We ran PBEsol on perovskite-structured SrHfO<sub>3</sub> (stress-free, space group Pnma, pseudocubic axes a ≤ b ≤ c, single domain at 0 K and fixed strain) and found that its total (electronic + ionic) dielectric constant along a is 31.4, its ε<sub>b</sub>(0) is 29.3 and its static permittivity ε<sub>c</sub> is 29.3.
When perovskite-structured LaErO<sub>3</sub> (stress-free, space group Pnma, pseudocubic axes a ≤ b ≤ c, single domain at 0 K and fixed strain) is calculated with PBEsol, the total (electronic + ionic) dielectric constant along a is 30.7, the ε<sub>b</sub>(0) is 30.7 and the static permittivity ε<sub>c</sub> is 50.6.
We ran PBEsol on perovskite-structured NaTaO<sub>3</sub> (stress-free, space group Pnma, pseudocubic axes a ≤ b ≤ c, single domain at 0 K and fixed strain) (remark: the same calculation in r2SCAN+rVV10 missed its lab check; the soft mode is very sensitive to the pseudopotentials) and found that its total (electronic + ionic) dielectric constant along a is 172, its ε<sub>b</sub>(0) is 172 and its static permittivity ε<sub>c</sub> is 165.
When perovskite-structured NdInO<sub>3</sub> (stress-free, space group Pnma, pseudocubic axes a ≤ b ≤ c, single domain at 0 K and fixed strain) is calculated with PBEsol, the total (electronic + ionic) dielectric constant along a is 26.2, the ε<sub>b</sub>(0) is 20.4 and the static permittivity ε<sub>c</sub> is 20.4.
When perovskite-structured BiScO<sub>3</sub> (stress-free, space group R3c, pseudocubic axes a ≤ b ≤ c, single domain at 0 K and fixed strain) is calculated with PBEsol (remark: not checked against measurements; the cell is polar, so this may be a frozen ferroelectric's response), the total (electronic + ionic) dielectric constant along a is 41.7, the ε<sub>b</sub>(0) is 41.7 and the static permittivity ε<sub>c</sub> is 41.9.
When the Ca<sub>2</sub>TiO<sub>4</sub> member of the Ruddlesden-Popper homologous series (stress-free, space group Pbca, the ideal Ruddlesden-Popper cell's axes a ≤ b, single domain at 0 K and fixed strain) is calculated with PBEsol (remark: the same calculation in r2SCAN+rVV10 missed its lab check), the total (electronic + ionic) dielectric constant along a is 86.3, the ε<sub>b</sub>(0) is 86.3 and the static permittivity ε<sub>c</sub> is 18.6.
We ran LDA on perovskite-structured BaTiO<sub>3</sub> (stress-free, space group R3m, pseudocubic axes a ≤ b ≤ c, single domain at 0 K and fixed strain) (remark: the same calculation in r2SCAN+rVV10 missed its lab check; the cell is polar, so this may be a frozen ferroelectric's response) and found that its total (electronic + ionic) dielectric constant along a is 88.7, its ε<sub>b</sub>(0) is 88.7 and its static permittivity ε<sub>c</sub> is 91.2.
When perovskite SrCeO3 (stress-free, space group Pnma, pseudocubic axes a ≤ b ≤ c, single domain at 0 K and fixed strain) is calculated with PBEsol, the total (electronic + ionic) dielectric constant along a is 34.0, the ε<sub>b</sub>(0) is 22.6 and the static permittivity ε<sub>c</sub> is 22.6.
When perovskite-structured NdLuO<sub>3</sub> (stress-free, space group Pnma, pseudocubic axes a ≤ b ≤ c, single domain at 0 K and fixed strain) is calculated with PBEsol, the total (electronic + ionic) dielectric constant along a is 23.1, the ε<sub>b</sub>(0) is 23.1 and the static permittivity ε<sub>c</sub> is 29.0.
We ran r²SCAN+rVV10 with its own Born charges and ε∞ on perovskite-structured SrZrO<sub>3</sub> ((111) film at -2% biaxial strain, space group P21/c, pseudocubic axes a ≤ b ≤ c, single domain at 0 K and fixed strain) (remark: not checked against measurements) and found that its total (electronic + ionic) dielectric constant along a is 29.2, its ε<sub>b</sub>(0) is 28.5 and its static permittivity ε<sub>c</sub> is 28.5.
We ran PBEsol on perovskite-structured CdTiO<sub>3</sub> (stress-free, space group Pna21, pseudocubic axes a ≤ b ≤ c, single domain at 0 K and fixed strain) (remark: the same calculation in r2SCAN+rVV10 missed its lab check; the cell is polar, so this may be a frozen ferroelectric's response) and found that its total (electronic + ionic) dielectric constant along a is 128, its ε<sub>b</sub>(0) is 128 and its static permittivity ε<sub>c</sub> is 77.9.
We ran r²SCAN+rVV10 with its own Born charges and ε∞ on perovskite-structured CaTiO<sub>3</sub> (stress-free, space group Pnma, pseudocubic axes a ≤ b ≤ c, single domain at 0 K and fixed strain) (remark: this method missed its lab check; a very soft mode makes the permittivity uncertain along one axis; functionals disagree over twofold along one direction; the soft mode is very sensitive to the pseudopotentials; r2SCAN+rVV10 overestimates undoped CaTiO3's permittivity) and found that its total (electronic + ionic) dielectric constant along a is 274, its ε<sub>b</sub>(0) is 560 and its static permittivity ε<sub>c</sub> is 560.
When the Ca<sub>4</sub>Ti<sub>3</sub>O<sub>10</sub> member of the Ruddlesden-Popper homologous series (stress-free, space group P21/c, the ideal Ruddlesden-Popper cell's axes a ≤ b, single domain at 0 K and fixed strain) is calculated with r²SCAN+rVV10 with PBEsol's Born charges and ε∞ (remark: this method missed its lab check; the Ruddlesden-Popper cell can't hold tilts that may lower it), the total (electronic + ionic) dielectric constant along a is 166, the ε<sub>b</sub>(0) is 166 and the static permittivity ε<sub>c</sub> is 33.8.
We ran r²SCAN+rVV10 with its own Born charges and ε∞ on rutile-type TiO<sub>2</sub> with 1 Al and 1 Ta substituted on the Ti sublattice per 8-formula-unit cell (lowest arrangement found, (101) film clamped to the lattice of MoO2, space group P1, the ideal rutile cell's axes, single domain at 0 K and fixed strain) (remark: this method missed its lab check; a very soft mode makes the permittivity uncertain normal to the film; for one orientation of the dopants; the cell is polar, so this may be a frozen ferroelectric's response; undoped rutile TiO2 comes out much too soft) and found that its total (electronic + ionic) dielectric constant along a is 150, its ε<sub>b</sub>(0) is 197 and its static permittivity ε<sub>c</sub> is 90.4.
We ran r²SCAN+rVV10 with PBEsol's Born charges and ε∞ on the Ba<sub>3</sub>Sn<sub>2</sub>O<sub>7</sub> member of the Ruddlesden-Popper homologous series (stress-free, space group I4/mmm, the ideal Ruddlesden-Popper cell's axes a ≤ b, single domain at 0 K and fixed strain) and found that its total (electronic + ionic) dielectric constant along a is 18.6, its ε<sub>b</sub>(0) is 18.6 and its static permittivity ε<sub>c</sub> is 14.1.
We ran r²SCAN+rVV10 with its own Born charges and ε∞ on perovskite-structured LaAlO<sub>3</sub> (stress-free, space group Imma, pseudocubic axes a ≤ b ≤ c, single domain at 0 K and fixed strain) (remark: its symmetry isn't settled) and found that its total (electronic + ionic) dielectric constant along a is 25.4, its ε<sub>b</sub>(0) is 25.7 and its static permittivity ε<sub>c</sub> is 25.8.
When Zr-substituted rutile TiO<sub>2</sub> (1 Zr_Ti per 8-f.u. cell) (stress-free, space group C2/m, the ideal rutile cell's axes a ≤ b, single domain at 0 K and fixed strain) is calculated with r²SCAN+rVV10 with its own Born charges and ε∞ (remark: this method missed its lab check; undoped rutile TiO2 comes out much too soft), the total (electronic + ionic) dielectric constant along a is 155, the ε<sub>b</sub>(0) is 155 and the static permittivity ε<sub>c</sub> is 233.
When perovskite-structured KTaO<sub>3</sub> (stress-free, space group Pm-3m, pseudocubic axes a ≤ b ≤ c, single domain at 0 K and fixed strain) is calculated with r²SCAN+rVV10 with its own Born charges and ε∞ (remark: this method missed its lab check; the soft mode is very sensitive to the pseudopotentials), the total (electronic + ionic) dielectric constant along a is 207, the ε<sub>b</sub>(0) is 217 and the static permittivity ε<sub>c</sub> is 217.
When rocksalt-structured MgO ((111) film clamped to the lattice of NbN, space group R-3m, pseudocubic axes a ≤ b ≤ c, single domain at 0 K and fixed strain) is calculated with r²SCAN+rVV10 with its own Born charges and ε∞ (remark: not checked against measurements; r2SCAN+rVV10 misses the rise in permittivity seen in real (Be,Mg)O films), the total (electronic + ionic) dielectric constant along a is 12.3, the ε<sub>b</sub>(0) is 12.3 and the static permittivity ε<sub>c</sub> is 12.3.
We ran LDA on perovskite-structured DyAlO<sub>3</sub> (stress-free, space group Pnma, pseudocubic axes a ≤ b ≤ c, single domain at 0 K and fixed strain) and found that its total (electronic + ionic) dielectric constant along a is 15.3, its ε<sub>b</sub>(0) is 16.0 and its static permittivity ε<sub>c</sub> is 16.0.
When rocksalt-structured ZnO (stress-free, space group Fm-3m, pseudocubic axes a ≤ b ≤ c, single domain at 0 K and fixed strain) is calculated with PBEsol (remark: this method missed its lab check; the relaxation didn't fully converge; the gap is narrow, which makes responses unsure), the total (electronic + ionic) dielectric constant along a is 26.1, the ε<sub>b</sub>(0) is 26.1 and the static permittivity ε<sub>c</sub> is 26.1.
We ran r²SCAN+rVV10 with PBEsol's Born charges and ε∞ on perovskite YScO3 (stress-free, space group Pnma, pseudocubic axes a ≤ b ≤ c, single domain at 0 K and fixed strain) and found that its total (electronic + ionic) dielectric constant along a is 22.6, its ε<sub>b</sub>(0) is 22.6 and its static permittivity ε<sub>c</sub> is 32.5.
When perovskite-structured CaGeO<sub>3</sub> (stress-free, space group Pnma, pseudocubic axes a ≤ b ≤ c, single domain at 0 K and fixed strain) is calculated with PBEsol, the total (electronic + ionic) dielectric constant along a is 20.0, the ε<sub>b</sub>(0) is 19.3 and the static permittivity ε<sub>c</sub> is 19.3.
When the Ca<sub>2</sub>HfO<sub>4</sub> member of the Ruddlesden-Popper homologous series (stress-free, space group Pbca, the ideal Ruddlesden-Popper cell's axes a ≤ b, single domain at 0 K and fixed strain) is calculated with r²SCAN+rVV10 with PBEsol's Born charges and ε∞, the total (electronic + ionic) dielectric constant along a is 19.3, the ε<sub>b</sub>(0) is 19.3 and the static permittivity ε<sub>c</sub> is 13.6.